Within r²SCAN+rVV10, InCdSbSe (R3m, no. 160) is found to have an energy of formation of -0.43 eV/atom. Hg3K2Ge2S8 (C2, no. 5) was studied in r²SCAN+rVV10, where its energy of formation equals -0.66 eV/atom. Within r²SCAN+U, Ruddlesden-Popper Mn2K3F7 is found to have an energy of formation of -3.02 eV/atom. Sr5P8 (C2/m) was studied in r²SCAN+rVV10, where its energy of formation equals -1.07 eV/atom. AlBaSiH (P3m1, no. 156) was studied in r2SCAN, where its energy of formation equals -0.55 eV/atom. Within r2SCAN, TiInCuS3 (P2_1/m, no. 11) is found to have an energy of formation of -0.94 eV/atom. Ho2PbS4 (Pnma, no. 62) was studied in r2SCAN, where its energy of formation equals -1.91 eV/atom. Within r2SCAN, BiLaO3 (R-3, no. 148) is found to have an energy of formation of -2.45 eV/atom.